formula	space group	case	theory	remark	result
a-InGaZnO4 (cooling rate 270 K/ps)	-	O atom (neighbours Zn at 1.93 Å (which has 4 O), Zn at 2.04 Å (4 O), Zn at 2.10 Å (3 O), In at 2.14 Å (5 O); 2.95 Å from the defect) at an O vacancy holding two H (charge 0; as two H on metals; the missing O was bonded to 3 Zn; nearest metals Zn at 1.6 Å, Zn at 2.1 Å, Zn at 2.3 Å, Zn at 3.1 Å and In at 3.7 Å)	DFT-r2SCAN	such values missed their lab check; a learned potential made the glass; the sign means little, as η is near 1	quadrupole coupling C_Q of ¹⁷O 0.87 MHz; field-gradient asymmetry η 0.92
tantalum	Im-3m	V(Ta)-mediated Cu(Ta) diffusion, path: the lowest for long-range travel	DFT-r2SCAN	the same calculation in PBEsol missed its lab check	lowest principal value of the saddle's elastic dipole less the ground state's orientation average (positive if it expands the crystal) 2.4 eV; middle principal value of the saddle's elastic dipole less the ground state's orientation average (positive if it expands the crystal) 2.4 eV; highest principal value of the saddle's elastic dipole less the ground state's orientation average (positive if it expands the crystal) 3.9 eV
Pca2₁ HfO2 with Si on 6.25% and Ce on 6.25% of the cation sites	-	fully relaxed, single Hf28Si2Ce2O64 SQS	r2SCAN+rVV10	-	mean Born effective charge of Si 3.93 e; mean Born effective charge of Hf 5.21 e; mean Born effective charge of Ce 5.52 e; mean Born effective charge of O -2.57 e
alpha-quartz SiO2	P3221	C on O's site next to interstitial Na, charge -1, atom: C with 3 Si at 1.75 to 1.76 Å, part of the defect	PBEsol ΔSCF on r2SCAN geometries	such values missed their lab check	core-level C 1s binding-energy shift (relative to C on Si's site at charge 0) -11.02 eV
amorphous In-Ga-Zn-O (In:Ga:Zn = 1:3:2)	-	Ga atom (bonded to 4 O; 3.76 Å from the defect) at interstitial H (charge +1; as a hydroxyl; nearest metals Ga at 2.4 Å, In at 2.7 Å, In at 2.7 Å, Ga at 3.0 Å and Zn at 3.3 Å)	DFT-r2SCAN	such values missed their lab check; a learned potential made the glass	quadrupole coupling C_Q of ⁷¹Ga -11.3 MHz; field-gradient asymmetry η 0.20
wurtzite aluminum nitride	-	interstitial nickel atom (Ni(i)), charge state +2, 2 unpaired electrons, free-carrier scattering neglected, defect concentration 1 × 10²⁰ cm⁻³, directionally averaged	r2SCAN + T-matrix and Boltzmann transport	this method missed its lab check on dopants that give free carriers; the defect's scattering is probably a little low; leaves out scattering by the defect's spin or reorientation	reduction of the lattice thermal conductivity at 300 K 55 %; added thermal resistivity at 300 K 3.6 m K/kW
amorphous In-Ga-Zn-O (In:Ga:Zn = 2:1:3)	-	Zn atom (bonded to 4 O; to 6 O without the defect; 2.44 Å from the defect) at interstitial H (charge +1; as a hydroxyl; nearest metals Zn at 2.4 Å, Zn at 2.4 Å, In at 2.7 Å, In at 2.8 Å and In at 2.8 Å)	DFT-r2SCAN	such values missed their lab check; a learned potential made the glass	quadrupole coupling C_Q of ⁶⁷Zn 22.6 MHz; field-gradient asymmetry η 0.57
reaction OH* → H* + O* on Si-terminated tetragonal MoSi2(112) precovered with 14.5 O per nm²	-	in-plane cell area 1.24 nm²	r2SCAN+rVV10//rev-vdW-DF2	not checked against measurements; the surface itself rearranges; the layer rearranges into a lower form than its reference; the layer has a lower arrangement that the search missed; may include a further rebuilding of the surface	reaction energy (each species adsorbed separately) -0.36 eV